According to Meep, on r²SCAN, Sc3Pd5 in Cmcm, orthorhombic has a dense-line contrast of the mask of 92.2 % and a mask-induced best-focus difference between two pitches of 13.5 nm. At the Boltzmann equation in the hybrid HSE06 level, La3BiO6 in Cmcm (temperature: 300) shows an orientationally averaged κph at T = 300 K from the BTE with HSE06 force constants of 3.81 W m-1 K-1, a lowest directional lattice thermal conductivity at 300 K from the Boltzmann transport equation with HSE06 of 2.39 W m-1 K-1, a lattice thermal conductivity anisotropy ratio κ_max/κ_min at 300 K (BTE, HSE06) of 2.24, an average phonon linewidth-to-frequency ratio at 300 K from the Boltzmann transport equation with HSE06 of 3.43 % and a coherence fraction κC/κL at 300 K (HSE06, BTE) of 10.19 %. According to Boltzmann equation in r²SCAN, CuIn3Sb2Te2 in P-4m2, tetragonal has a fractional contribution of intermode tunnelling to κph at T = 300 K from the phonon Boltzmann equation in r2SCAN of 1.16 % and a ⟨Γ/ω⟩ (phonon BTE, r2SCAN, 300 K) of 1.34 %. At the DFT-PBEsol level, Zn2SeS in P-4m2, tetragonal (temperature: 300) shows a maximum directional κ_lat at T = 300 K from the phonon BTE with PBEsol force constants of 19.51 W m-1 K-1, a κl,avg (300 K, isotopically pure, BTE, PBEsol) of 19.77 W m-1 K-1, a 4ph share of the total scattering rate of heat-carrying phonons in a PBEsol phonon BTE calculation at 300 K of 15.3 %, a Λ50 (PBEsol phonon BTE, 300 K) of 346.6 nm, a lattice thermal conductivity along the a axis at 300 K from the Boltzmann transport equation with the PBEsol functional of 19.51 W m-1 K-1 and a κL along b at 300 K (BTE, PBEsol) of 19.51 W m-1 K-1.